Computed values

the reaction NiH(tmeda)Cl* → Ni(tmeda)Cl* + H* on Al/Ni-terminated NiAl(110) (tmeda: tetramethylethylenediamine) was studied in harmonic transition-state theory on rev-vdW-DF2 (remark: this method missed its lab check on barriers; further bonds break past the saddle), where its lg(k_fwd/s⁻¹) at 200 °C equals 8.5, its lg(k_fwd/s⁻¹) at 300 °C equals 9.4, its lg(k_fwd/s⁻¹) at 400 °C equals 10.0 and its log10 of the reverse reaction rate per site in s⁻¹ at unit coverages and 300 °C equals 10.5.
gaseous RhClBr⁻ (triplet, anion of: bromochlororhodium) was studied in ωB97X-D3(BJ), where its distance between Rh and Cl equals 2.320 Å, its distance between Rh and Br equals 2.441 Å and its Br–Rh–Cl angle equals 180 degrees.
Within r2SCAN meta-GGA, Pt_{Si} in β-SiC is found to have a shortest Pt–C bond length, q = +1 of 2.03 Å, a Pt off-site displacement, q = +1 of 0.01 Å, a shortest Pt–C bond length, q = -1 of 2.09 Å and a Pt off-site displacement, q = -1 of 0.01 Å.
Within TASK, titanium on the hafnium site near the interface of a-HfO2 on a-SiO2 (d = 0.4 Å from interface 2 into a-HfO2, local coordination 7 × O) (remark: one site in one model; a metastable level in HSE06; not converged with the cell's size; the same calculation in HSE06 missed its lab check) is found to have a -1/-2 trap level above the valence band edge of amorphous HfO2 of 4.22 eV.
The reaction O-[C3H9Si]* + HfCp(NMe2)3 → O-Hf(C5H5)(NMe2)2* + [C3H9Si]NMe2 (HfCp(NMe2)3 = (cyclopentadienyl)tris(dimethylamido)hafnium) at a full inhibitor layer of (dimethylamino)trimethylsilane (bound by SiMe3(NMe2) + H* → SiC3H9* + C2H7N; 2.8 per nm²), less one molecule per cell, on a-SiO2 with an OH site density of 4.1 sites/nm² (surface cell area 1.45 nm²) was studied in ωB97M-V//r2SCAN+rVV10 (remark: not checked against measurements; one patch of a glass that a learned potential made; the slab has a lower form), where its apparent activation energy relative to the separated reactants equals 1.55 eV, its E_TS − E_IS, with the adsorbed state as initial state (IS) equals 2.40 eV, its reaction energy with the products still adsorbed, referenced to the separated reactants equals 0.39 eV and its net reaction energy with reactants and products at infinite separation equals -0.34 eV.
Within r2SCAN meta-GGA, Vac_{O} in tetragonal ZrSiO4 (space group I4_1/amd) (in the q = +2 charge state) is found to have an O Bader charge (one atom, 4.3 Å from the defect center) of -1.45 e.
the transition state of the gas-phase protolysis Ir(EtCp)(cod) + HCOOH → Ir(HCOO)(cod) + EtCpH (singlet path; EtCpH: 1-ethylcyclopentadiene, cod: 1,5-cyclooctadiene) was studied in ωB97X-D3(BJ), where its imaginary frequency ν‡ (absolute value) equals 1572 1/cm and its Hirshfeld partial charge summed over the first reactant's atoms equals 0.04 e.
Within scalar-relativistic r2SCAN, a two-atom system of uncharged Zr and Au in free space (pair potential normalized to the Coulomb repulsion of the bare nuclei, lowest electronic state obtained) (remark: not checked against measurements; r2SCAN's free Zr atom has a configuration that isn't the lowest in CCSD(T)) is found to have a screening function at an interatomic distance of 1.8 Å of 0.000183, a screening function at an interatomic distance of 2 Å of -6.85e-06 and a screening function at an interatomic distance of 2.2 Å of -0.000108.
Within ωB97M-V//ωB97X-D3(BJ), formation of the H⁺ fragment ion from gaseous SiHClBrI⁺ by neutral loss of SiClBrI (remark: not checked against measurements) is found to have a ΔE of dissociation at 0 K of 7.47 eV.
The reaction Ru(chd)(CO)3 → Ru(chd)(CO)2* + CO (Ru(chd)(CO)3 = tricarbonyl(1,3-cyclohexadiene)ruthenium) on Si(100)-(2×1):H with one H per dimer atom (surface cell area 1.18 nm²) was studied in rev-vdW-DF2//r2SCAN+rVV10 (remark: r2SCAN+rVV10 missed its lab check on barriers), where its E_TS − E_IS, with the adsorbed state as initial state (IS) equals 1.46 eV and its apparent activation energy relative to the separated reactants equals 1.00 eV.
Within ωB97X-D3(BJ), gaseous InBr3(CO)⁺ (doublet, cation of: tribromo(carbonyl)indium) is found to have a center-to-ligand d_min(In–Br) of 2.366 Å, a longest center-to-ligand In–Br distance of 2.506 Å, a distance between In and C of 2.464 Å, a min ∠Br-In-Br of 72 degrees, a widest Br–In–Br angle of 138 degrees and a θ_min(Br–In–C) of 98 degrees.
Ti_{i} in monoclinic HfO2 (under the most favourable growth conditions for the dopant, Δμ_Ti = -0.21 eV relative to the elemental phase) was studied in r2SCAN with HSE06 band edges (remark: a lower state may be missing; an unsure finite-size correction; not checked against measurements), where its defect formation energy at the valence band maximum (q = +4) equals -10.25 eV, its defect formation energy at the valence band maximum (q = +3) equals -7.96 eV and its formation energy for E_F in the middle of the band gap equals 0.56 eV.